CsAsH₂ in Pmmn by r2SCAN+rVV10 shifted to the HSE06 gap -> refractive index at 589 nm (along a) 1.83, refractive index at 589 nm (along b) 2.01, refractive index at 589 nm (along c) 1.91
Na₄Au₂BiP in Amm2 by r2SCAN shifted to the HSE06 gap -> refractive index at 589 nm (along a) 2.59, refractive index at 589 nm (along b) 3.25, refractive index at 589 nm (along c) 4.84